[LAK on r²SCAN geometries] melt-quenched amorphous InGaZnO4 (quench rate 270 K/ps), O atom (bonded to 1 In and 2 Ga; 3.28 Å from the defect) at an O vacancy (charge 0; the missing O was bonded to 2 In and 1 Ga; nearest metals Ga at 1.7 Å, In at 2.0 Å, In at 2.5 Å, Zn at 2.9 Å and In at 3.0 Å) (remark: such values missed their lab check; a learned potential made the glass): ¹⁷O quadrupole coupling constant (C_Q) = 4.18 MHz